Simulation summary

NiCo₂Ir (P4/mmm), under an applied pressure of 8 GPa
functional: WC
density of states within about 0.2 eV of the Fermi energy: 1.509 states/eV per atom
mean magnitude of the group velocity on the Fermi surface: 2.637 10⁵ m/s
near-E_F spin polarization: -30.91 %
maximum spin magnetic moment on a single atom: 1.441 μ_B

CuPt (P4/mmm)
functional: PBE
remark: doubtful
density of states within about 0.2 eV of the Fermi energy: 0.876 states/eV per atom

Cu₃Pd₃Sb₂ (Pmm2)
functional: LAK
density of states within about 0.2 eV of the Fermi energy: 0.370 states/eV per atom

GeC (Cm), -1.2% uniaxial strain along [010]
functional: GFN1-xTB (tight binding)
density of states within about 0.2 eV of the Fermi energy: 0.170 states/eV per atom
ΔE vs. the undeformed cell: 1.605 meV atom⁻¹
stress along the uniaxial loading direction (positive for tension): -3.210 GPa

bcc Au
functional: PBEsol
density of states within about 0.2 eV of the Fermi energy: 0.295 states/eV per atom
mean magnitude of the group velocity on the Fermi surface: 13.63 10⁵ m/s

ReMgSrBaO₆ (F4̄3m), uniaxial strain ∥ [001]: -0.75%
functional: PBE
density of states within about 0.2 eV of the Fermi energy: 0.391 states/eV per atom
near-E_F spin polarization: 77.48 %
maximum spin magnetic moment on a single atom: 0.724 μ_B
ΔE vs. the undeformed cell: 0.416 meV atom⁻¹
stress along the uniaxial loading direction (positive for tension): -1.232 GPa

LaZn2Pt3 (Cmmm)
functional: PBE
remark: doubtful: the k-mesh, or the interpolation on it, may be too coarse
density of states within about 0.2 eV of the Fermi energy: 0.530 states/eV per atom

AlCu (P3m1)
functional: r2SCAN
density of states within about 0.2 eV of the Fermi energy: 0.283 states/eV per atom
mean magnitude of the group velocity on the Fermi surface: 7.578 10⁵ m/s

rock-salt TiC
functional: PBE
density of states within about 0.2 eV of the Fermi energy: 0.150 states/eV per atom
Drude plasma energy ħω_p averaged over directions: 3.603 eV
product of resistivity and electron mean free path, averaged over directions: 23.30 10⁻¹⁶ Ω m²
mean magnitude of the group velocity on the Fermi surface: 5.673 10⁵ m/s

Sn₃In₂Ag₂Au₃ (Pm)
functional: PBEsol
density of states within about 0.2 eV of the Fermi energy: 0.387 states/eV per atom

NiCoTaSi₂ (I4̄m2)
functional: PBE
density of states within about 0.2 eV of the Fermi energy: 0.667 states/eV per atom

ZnPbSSe (P4/mmm), under an applied pressure of 2 GPa
functional: r2SCAN
density of states within about 0.2 eV of the Fermi energy: 0.183 states/eV per atom
mean magnitude of the group velocity on the Fermi surface: 7.486 10⁵ m/s

NiCoHfY (Pmc2₁)
functional: PBEsol
density of states within about 0.2 eV of the Fermi energy: 0.744 states/eV per atom

fluorite-type CrH₂
functional: PBEsol
remark: not the ground state; doubtful
density of states within about 0.2 eV of the Fermi energy: 0.609 states/eV per atom

TaSe2 (P63/mmc), on the lattice of TaS2
functional: PBE+D3(BJ)
density of states within about 0.2 eV of the Fermi energy: 0.642 states/eV per atom

Pb2FeNbO6 (P4/mmm), +1% biaxial strain in the (100) plane
functional: WC
density of states within about 0.2 eV of the Fermi energy: 0.234 states/eV per atom
near-E_F spin polarization: -50.10 %
maximum spin magnetic moment on a single atom: 3.622 μ_B
observed: unstrained PbFe0.5Nb0.5O3 (alloy, rhombohedral perovskite, R3): ordered moment 2.55 μB (polycrystal, for Fe, 4.2 K, neutron diffraction)

ZnNa₂ (I4/mcm), at the lattice parameters of Na₂Au
functional: WC
remark: doubtful
density of states within about 0.2 eV of the Fermi energy: 0.401 states/eV per atom

Pb₅C₃Ge₂ (R3m)
functional: rSCAN
density of states within about 0.2 eV of the Fermi energy: 0.238 states/eV per atom

Nb (Im-3m), +2% biaxial strain in the (001) plane
functional: PBE
density of states within about 0.2 eV of the Fermi energy: 1.578 states/eV per atom
mean magnitude of the group velocity on the Fermi surface: 5.267 10⁵ m/s
mean in-plane stress (negative in compression): 3.890 GPa

GeCSi₆ (Pm), biaxially strained by -1.5% in the (001) plane
functional: PBE
density of states within about 0.2 eV of the Fermi energy: 0.114 states/eV per atom
ΔE vs. the undeformed cell: 5.757 meV atom⁻¹
mean in-plane stress (negative in compression): -3.242 GPa

SnMnNP (P3m1), uniaxial strain ∥ [11̄00]: -0.5%
functional: PBEsol
density of states within about 0.2 eV of the Fermi energy: 0.509 states/eV per atom
mean magnitude of the group velocity on the Fermi surface: 3.080 10⁵ m/s
near-E_F spin polarization: -25.44 %
maximum spin magnetic moment on a single atom: 1.988 μ_B
ΔE vs. the undeformed cell: 0.108 meV atom⁻¹
stress along the uniaxial loading direction (positive for tension): -0.495 GPa

SnSi₂CGe₂ (Imm2)
functional: PBEsol
remark: doubtful: the k-mesh, or the interpolation on it, may be too coarse
density of states within about 0.2 eV of the Fermi energy: 0.237 states/eV per atom

TaZrCa₂O₆ (P4/mmm)
functional: r2SCAN
density of states within about 0.2 eV of the Fermi energy: 0.222 states/eV per atom

Mo₃TiCN₃ (P3m1), under +1.12% shear between [11̄00] and [0001]
functional: PBEsol
density of states within about 0.2 eV of the Fermi energy: 0.310 states/eV per atom
ΔE vs. the undeformed cell: 0.962 meV atom⁻¹
shear stress τ: 2.780 GPa

TiCoAgAl (P4mm), -3.6% biaxial strain in the (001) plane
functional: SCAN
density of states within about 0.2 eV of the Fermi energy: 0.809 states/eV per atom
mean magnitude of the group velocity on the Fermi surface: 2.787 10⁵ m/s
ΔE vs. the undeformed cell: 16.45 meV atom⁻¹
mean in-plane stress (negative in compression): -5.337 GPa

In2PbGeI2, sheet
functional: PBE
density of states within about 0.2 eV of the Fermi energy: 0.511 states/eV per atom

Pb₂Fe (Pnnm), at the lattice parameters of FeSb₂
functional: r2SCAN
density of states within about 0.2 eV of the Fermi energy: 0.491 states/eV per atom
near-E_F spin polarization: -31.47 %
maximum spin magnetic moment on a single atom: 1.774 μ_B

rhodplumsite (Pb₂Rh₃S₂)
functional: SCAN
density of states within about 0.2 eV of the Fermi energy: 0.490 states/eV per atom

VInSrO₄ (I4mm), under an applied pressure of 2.5 GPa
functional: SCAN
remark: doubtful: a missing or small moment may come from starting with too little spin, or none
density of states within about 0.2 eV of the Fermi energy: 0.255 states/eV per atom

AlB3N2P2 (P3m1), +1.2% biaxial strain in the (0001) plane
functional: PBE+D3(BJ)
density of states within about 0.2 eV of the Fermi energy: 0.170 states/eV per atom
mean in-plane stress (negative in compression): 7.019 GPa

MoWC (I4̄m2), uniaxial strain ∥ [110]: +1.6%
functional: PBE
density of states within about 0.2 eV of the Fermi energy: 0.414 states/eV per atom

IrRuSi₄ (R3̄m), at the lattice parameters of RuCoSi₄
functional: optB86b-vdW
density of states within about 0.2 eV of the Fermi energy: 0.359 states/eV per atom